Computed values

H diffusion in Ru toward the stepped (10-15) surface, adsorbed H at 9.9 nm⁻² (10/cell), least-bound atom only, rest left on the surface, outward from its best site 2.15–4.3 Å into the slab to its best site in the top 2.15 Å, tunnelling omitted by r2SCAN+rVV10 + harmonic transition-state theory on rescaled rev-vdW-DF2 geometries and vibrations (remark: not checked against measurements) → log₁₀[k(200 °C)/s⁻¹] 4.5, log₁₀[k(300 °C)/s⁻¹] 6.0, log₁₀[k(400 °C)/s⁻¹] 7.1
out-diffusion of phosphorus at the (100) face of rhodium, areal density 1.7 P nm⁻², outward hop from the lowest-energy site between 2.15 and 4.3 Å deep to the lowest-energy on-surface site by RPBE + harmonic transition-state theory on rescaled rev-vdW-DF2 geometries and vibrations (remark: not checked against measurements; a host atom moved far off its site; the saddle leads to a state with a displaced host atom) → log₁₀[k(200 °C)/s⁻¹] 9.3, log₁₀[k(300 °C)/s⁻¹] 9.9, log₁₀[k(400 °C)/s⁻¹] 10.3